DFT results

Ti2CN (Pmmn, orthorhombic) by DFT (r2SCAN) => average DOS within approximately ±0.2 eV of the Fermi level 0.277 states/eV per atom
GaPdNb (P-6m2, hexagonal) by hybrid DFT (HSE06) => average DOS within approximately ±0.2 eV of the Fermi level 0.344 states/eV per atom, ⟨vF⟩ 2.548 10⁵ m/s
WVCN (P3m1, trigonal), +0.8% uniaxial deformation along [11-20] by hybrid DFT (HSE06) => average DOS within approximately ±0.2 eV of the Fermi level 0.085 states/eV per atom
CuPdLa2Ge2 (P-6m2, hexagonal) by DFT (PBEsol) => average DOS within approximately ±0.2 eV of the Fermi level 0.653 states/eV per atom, arithmetic mean of the Voigt and Reuss shear moduli 36.10 GPa, E_VRH 95.27 GPa, elastic tensor component C11 157.2 GPa, elastic tensor component C12 84.82 GPa, elastic tensor component C13 61.05 GPa